Calculated properties

Task: estimate the LDA result for (Ta, N) co-substituted perovskite SrHfO$_{3}$ (1 Ta on Hf sites and 1 N on O sites per 8 formula units) (lowest arrangement found, stress-free, space group P1, pseudocubic axes a ≤ b ≤ c) (remark: not checked against measurements).
Answer: lattice constant a 4.016 Å, lattice constant b 4.025 Å, lattice constant c 4.053 Å, volume per formula unit 65.51 Å³, mean bond angle at the anions that join octahedra 156.4 degrees and largest deviation of a cell angle from 90° 0.3 degrees